Simulation summary

Hg6ZnS2Se5 (R3m) was studied in PET-MAD-S 1.6 (machine-learned potential), where its cell volume per atom equals 28 A^3/atom.
Within r2SCAN, CoNiTe₄ (P2₁/c) is found to have a mean Ni–neighbor distance (6 nearest neighbors) of 2.643 Å and a mean Co–neighbor distance (6 nearest neighbors) of 2.585 Å.
Within PET-OMat-S (machine-learned potential), Au₂GaBS₄ (I-4) is found to have a frequency of the lowest Γ-point optical mode (negative values denote imaginary frequencies) of -27.95 cm⁻¹.
Within HSE06, Bi₄PdRh (P2/m) is found to have a cell volume per atom of 24 A^3/atom.